DFT results

r2SCAN+D3(BJ) run on BiSbSTe2 (Cm), +2% uniaxial strain along [010] finished: cell volume per atom = 31.1 Å³ per atom
SCAN run on Sc2RhPd (Fm-3m) finished: cell volume per atom = 17.0 Å³ per atom
PET-OMAD-S (machine-learned potential) run on Au5AgZn (P4/mmm) finished: cell volume per atom = 17.2 Å³ per atom
MS1 run on Li2MgCl2Br2 (Cmmm) finished: cell volume per atom = 21.8 Å³ per atom